At the ωB97M-V//ωB97X-D3(BJ) level, the gas-phase dissociative electron attachment e⁻ + MoSF → MoF + S⁻ (remark: not checked against measurements) shows a 0 K thermochemical limit for the reaction of 2.31 eV.
According to harmonic transition-state theory on r2SCAN+rVV10//rev-vdW-DF2, the elementary step *PH → *H + *P on the Al/Ni-terminated (110) surface of NiAl (remark: the same calculation in rev-vdW-DF2 missed its lab check on barriers) has a lg(k<sub>fwd</sub>/s⁻¹) at 200 °C of 10.2, a lg(k<sub>fwd</sub>/s⁻¹) at 300 °C of 10.8, a lg(k<sub>fwd</sub>/s⁻¹) at 400 °C of 11.3 and a log10 k<sub>b</sub> (s⁻¹ per site, unit coverages) at 300 °C of 8.7.
At the ωB97X-D3(BJ) level, the gas-phase oxidative addition RhCp + CH3CH2I → Rh(C2H5)CpI shows an interatomic distance of the former C–I bond in the product of 3.30 Å, a MBO(C···I) for the cleaved bond in the product of 0.00, a length of the newly formed Rh–C bond in the product of 2.03 Å, a MBO(Rh–C) for the new bond in the product of 0.90, a length of the newly formed Rh–I bond in the product of 2.61 Å and a MBO(Rh–I) for the new bond in the product of 0.85.
According to HSE06, an indium vacancy in ZnGaInO<sub>4</sub> (space group #10) (Ga and Zn ordered in rows, charge -2, spin 1/2, on the In site with 6 O at a mean 2.19 Å, about Cs symmetry, nucleus: Ga with 5 O at 1.87 to 2.17 Å, 4.8 Å from the atom with the most spin, mean of 2 alike) (remark: the isotropic part lacks core polarization) has a gallium-69 hyperfine parameter along the principal axis of weakest coupling of -2.53 MHz, an intermediate-magnitude principal value of the ⁶⁹Ga hyperfine tensor of -3.12 MHz and a largest-magnitude principal value of the ⁶⁹Ga hyperfine tensor of -3.17 MHz.
At the HSE06-D3(BJ)//r2SCAN+rVV10 level, the reaction Ga* + 3 H(Me2amd)(g) → Ga vacancy holding 3 H + Ga(Me2amd)3(g) (Me2amd = N,N'-dimethylacetamidinate) at a top Ga atom (originally bonded to 3 O) on β-Ga<sub>2</sub>O<sub>3</sub> (010), clean surface (periodic surface cell, 1.37 nm² in area) (remark: r2SCAN+rVV10 missed its lab check on which materials etch; the surface is metastable, as it has a lower form) shows a ΔE<sub>rxn</sub> per atom removed (overall reaction) of -2.68 eV.
According to transition-state theory on r2SCAN+rVV10, the reaction Si-O + H2O → Si-OH + H-O of one molecule with one Si-O bond in densified amorphous SiO2 (at one 1.63 Å bond picked as typical, with the attacked Si bonded to 4 O, and the leaving O to 2 Si at an angle of 131° to the bond) (remark: not checked against measurements; the glass is a bond-switching model; other bonds change too; the attacked bond doesn't fully break; no tunnelling or back reaction) has a log10 of the rate in s⁻¹, normalized per bond, at the equilibrium gas loading for 1 bar and 400 °C of -7.2 and a log10 of the rate in s⁻¹, normalized per bond, at the equilibrium gas loading for 1 bar and 900 °C of -2.0.
According to r2SCAN+rVV10, an F atom (in F3Si; bonded to Si; one of 3 alike) of reacted SiF4 (split into F3Si (on Si) and F (on Si)) on p(2×2) asymmetric-dimer reconstruction of clean Si(100) (at a coverage of 0.85/nm²) (remark: other products may be lower) has a d_F-Si of 1.58 Å and a vertical offset Δz from the highest non-H atom of the pre-adsorption surface of 2.6 Å.
At the HSE06 level, oxygen vacancy (V_O) close to the interface between amorphous HfO<sub>2</sub> and amorphous Al<sub>2</sub>O<sub>3</sub> (1.0 Å deep in the a-Al<sub>2</sub>O<sub>3</sub> layer measured from interface 2, bonded to 2 Al and 1 Hf) (remark: one site in one model; this method missed its lab check) shows a Fermi-contact term A<sub>iso</sub> for Hf-177, atom of highest spin density, q = +1 of 285.8 MHz.
According to rev-vdW-DF2 on r2SCAN+rVV10 geometries, one Sr atom on free-standing monolayer 1T-SnS2 with one S vacancy in the upper face (remark: the same calculation in r2SCAN+rVV10 missed its lab check; the highest hop lies on one face, not in the crossing) has an energy at the penetration transition state, referenced to the free atom of -3.16 eV and a ΔE<sub>TS</sub> for passing through the sheet (ref. adatom on pristine sheet) of 0.57 eV.
At the a mean-field microkinetic model on r2SCAN+rVV10//rev-vdW-DF2 (worse than guessing on published processes) level, Ir(211) surface under thermal ALD of Ir with Ir(CH<sub>2</sub>CHCH<sub>2</sub>)<sub>3</sub>, O<sub>3</sub> and H<sub>2</sub> supplied in turn (doses: 10 Pa for 2 s then 100 Pa for 10 s then 100 Pa for 10 s, with 5 s purges) (remark: this model missed its lab check; every site acts as a step edge in the model; the precursor already loosens a ligand as it lands; the model has no sink for the precursor's carbon, so any that stays limits growth; unlimited, CVD-like growth from an endless supply of gas, with solid C favoured) shows a net Ir GPC at 100 °C of 26 atoms/nm², a net Ir GPC at 200 °C of 5700 atoms/nm² and a net Ir GPC at 400 °C of 34 atoms/nm².
At the optB86b-vdW on r2SCAN geometries level, interstitial nickel diffusion in Ta (space group #229) (remark: not checked against measurements; activation energies built on it missed their lab check) shows an activation energy for migration in three dimensions of 0.07 eV.
According to RPBE//r2SCAN+rVV10, the removal of one surface atom as InCl(g) on initially clean InP(110) with 4.1 adsorbed HCl molecules per nm² (periodic surface cell, 1.47 nm² in area) (remark: not checked against measurements; an upper bound) has a lowest-energy removal cost among the sites examined, any ligands taken off the surface of 1.90 eV.
According to a collision-limit estimate on r2SCAN-D4//PBE0-D3(BJ), the gas-phase reaction Zr(tBu)(OMe)3 → Zr(OMe)3 + tBu (remark: not checked against measurements) has a maximum possible log10 k∞ at 200 °C, k∞ in s⁻¹ of -4.1, a maximum possible log10 k∞ at 300 °C, k∞ in s⁻¹ of 0.2 and a maximum possible log10 k∞ at 400 °C, k∞ in s⁻¹ of 3.3.
At the GGA-PBEsol level, Mg and Ge co-doped wurtzite GaN (16.7% and 16.7% of cation sites, respectively) (relaxed lattice parameters and positions (zero stress), one Ga<sub>32</sub>Mg<sub>8</sub>Ge<sub>8</sub>N<sub>48</sub> SQS, no configurational averaging) (remark: not checked against measurements) shows a squared thickness-mode coupling factor k_t² of 2.1 %.
At the r²SCAN level, an O atom (bonded to 2 In, 1 Ga and 1 Zn; 3.02 Å from the defect) at an O vacancy holding one H (charge +1; as H on metal; the missing O was bonded to 1 In, 1 Ga and 2 Zn; nearest metals In at 2.0 Å, Zn at 2.3 Å, Zn at 2.4 Å, Ga at 2.7 Å and Zn at 3.5 Å) in amorphous In-Ga-Zn oxide (In:Ga:Zn = 1:1:2) (remark: not checked against measurements; a learned potential made the glass; includes a lasting rearrangement of the glass; without the cell's charged background, about 0.2 eV higher per unit of positive charge; with the core hole its sign may differ) shows an initial-state oxygen 1s core-electron binding energy minus its mean value in the film without defects of 0.34 eV and an initial-state O 1s core-level binding energy shift relative to the same atom in the defect-free structure of 0.06 eV.
At the rev-vdW-DF2//r2SCAN+rVV10 level, the reaction O-GaMe2* + H2O → O-GaMe(OH)* + CH4 (co-reactant's ligand exchange; following O-H* + GaMe3 → O-GaMe2* + CH4; the grafted Ga is bonded to one O and one OH of the surface) on hydroxylated wurtzite ZnO(0001) with 5.6×10¹⁴ cm⁻² bridging OH groups (slab model with a 1.08 nm² lateral cell) (remark: r2SCAN+rVV10 missed its lab check on barriers; the barrier may be largely the molecule's release from another site; the polar slab has an unscreened field) shows a transition-state energy relative to the adsorbed state of 1.18 eV, a transition-state energy relative to the separated reactants of 0.04 eV, an E<sub>a</sub>,rev (from adsorbed products) of 1.49 eV and an overall reaction barrier, maximum energy rise from any state to a subsequent state, including product desorption of 1.18 eV.